Within DFT-r2SCAN, monoclinic Mn3Pt5 in No. 10 ((001) in-plane biaxial strain of +0.5%) is found to have a density of electronic states g(E) within roughly 0.4 eV on either side of the Fermi level of 0.515 states/eV per atom and a largest local spin magnetic moment μ_spin of 3.981 Bohr magnetons.